Q: What does r²SCAN give for Sc4Ni2Pt [R-3m]?
A: The Drude plasma frequency is 3.50 eV, the rms electron group velocity at EF is 3.60 ×10⁵ m/s, the ρ·λ is 15.3 ×10⁻¹⁶ Ω m², the lowest plasma frequency ωp is 3.49 eV, the largest principal plasma frequency is 3.51 eV and the product of resistivity and electron mean free path along the most favourable axis is 15.2 ×10⁻¹⁶ Ω m².

Q: What does r²SCAN give for Y3Al intermetallic [Immm, no. 71]?
A: The shortest Y–Al bond length is 3.09 Å.

Q: What does r²SCAN+rVV10 give for MnHf3Se8 [R-3m]?
A: The Mn atomic magnetic moment μ(Mn) is 3.41 μB.

Task: estimate the r²SCAN+rVV10 result for the neptunium iodide NpI5 [P-1, no. 2].
Answer: computed band-gap energy 0.2 eV

Task: estimate the r²SCAN+U shifted to the HSE06 gap result for the silver chromium fluoride Ag5Cr2F12 [C2/m, no. 12].
Answer: direct absorption onset at α = 10 μm⁻¹ 1.98 eV and ideal solar cell efficiency for a 0.5 μm thick absorber with direct absorption only 22.1 %

Q: What does r²SCAN give for NiPd2Ag intermetallic [P4/mmm, no. 123]?
A: The real part ε1 of the complex permittivity for 633 nm light is -12 and the imaginary part of the relative permittivity at 633 nm is 19.

Task: estimate the r²SCAN result for Rb3In3RuO8 [R-3m].
Answer: valence-band separation Ev1 − Ev2 within the VBM spin channel 0.57 eV

Q: What does r²SCAN give for Mg5Au [Cmcm]?
A: The computed band-gap energy is 0.0 eV.

Task: estimate the r²SCAN result for Mg3CuAu12 intermetallic [P4/mmm, no. 123].
Answer: smallest gold–gold separation d_min 2.83 Å, shortest Cu–Au bond length 2.83 Å and shortest Mg–Au bond length 2.88 Å

Task: estimate the r²SCAN+rVV10 result for CoVTe4 [Pmn21].
Answer: density of electronic states at εF 0.31 per eV per atom

Q: What does r²SCAN give for the barium ruthenium nitride BaRuN3 [Cmcm, no. 63]?
A: The interband part of Im ε(ω) at a photon energy of 3 eV is 9.6 and the interband part of Im ε(ω) at a photon energy of 5 eV is 4.5.

Task: estimate the r²SCAN result for the manganese aluminum silicide Mn2Al3Si2 [Cm, no. 8].
Answer: shortest Mn–Si bond length 2.36 Å, shortest Al–Si bond length 2.50 Å, shortest Mn–Al bond length 2.50 Å and smallest aluminum–aluminum separation d_min 2.52 Å

Q: What does r²SCAN+rVV10 give for C4H16N2O8S2Zn [C2/m, no. 12]?
A: The electron density-of-states effective mass is 0.73 m0, the effective density of states for electrons at T = 300 K is 1.6e+19 cm^-3, the ΔE to next CB is 1.43 eV, the hole effective mass mh* is 31 m0, the DOS effective mass m*_DOS (holes) is 17 m0 and the Nv at 300 K is 1.7e+21 cm^-3.

Task: estimate the r²SCAN result for TiNbCu2Ge4 [P4mm].
Answer: magnitude of the Nb quadrupole coupling constant 18.3 MHz, max. NQR freq. (Nb) 3.06 MHz, main component Vzz of the EFG tensor at Cu 1.75 ×10²¹ V/m², Cu quadrupolar asymmetry parameter ηQ 0.01, magnitude of the Cu quadrupole coupling constant 9.30 MHz and max. NQR freq. (Cu) 4.65 MHz

Q: What does r²SCAN give for PdSnGe [F-43m] (remark: metallic, and in good metals electrons carry most of the heat)?
A: The B/G is 5.97, the P-wave velocity VP is 3.89 km s⁻¹, the vt is 1.44 km s⁻¹, the average elastic wave velocity vm is 1.64 km s⁻¹, the Debye temperature θD is 178 K and the glass limit of κ_lat is 0.50 W/m-K.

Q: What does r²SCAN give for the sodium platinum oxide Na4PtO4 [C2/m, no. 12]?
A: The mean Bader atomic volume of sodium is 8.4 Å³, the mean Bader atomic volume of platinum is 22.5 Å³ and the mean Bader atomic volume of oxygen is 15.9 Å³.